Calculated properties

Fe7HfZr in Cm, #8, superlattice, 1/1 stacking by PBEsol -> formation energy from the elements -0.20 eV atom⁻¹
Mo6Nb4TaTi in Cmmm, #65, superlattice, 2/2 stacking by PBEsol -> formation energy from the elements -0.13 eV atom⁻¹
BaPdRuSi2 in I-4m2, #119 by r2SCAN -> formation energy from the elements -0.71 eV atom⁻¹
FeRuSi4 in P4/mmm, #123, superlattice, 1/1 stacking by SCAN -> formation energy from the elements -0.34 eV atom⁻¹